Simulation summary

| Crystal | Method | Remark | 200 °C forward rate constant, log10(k/s⁻¹) | 300 °C forward rate constant, log10(k/s⁻¹) | 400 °C forward rate constant, log10(k/s⁻¹) | log₁₀(k_−1/s⁻¹), reverse step, per site with θ = 1 for each reacting adsorbate, T = 300 °C |
|---|---|---|---|---|---|---|
| *SiH₂F → *SiH₂ + *F over Mo(321) | harmonic transition-state theory on rev-vdW-DF2 | this method missed its lab check on barriers | 6.1 | 7.3 | 8.2 | 3.8 |